Formula & Space group & Case & Functional & Result \\
\hline
GeSeTe & Immm & at 1.5 GPa & r²SCAN+D3(BJ) & near-Fermi-level density of states (DOS, window half-width ≈ 0.2 eV) 0.199 states/eV per atom \\
MnPt7 & I4/mmm & - & DFT (PBEsol) & near-Fermi-level density of states (DOS, window half-width ≈ 0.2 eV) 1.136 states/eV per atom; spin polarization P close to the Fermi level 22.99 %; largest local magnetic moment (spin contribution) 3.640 μB \\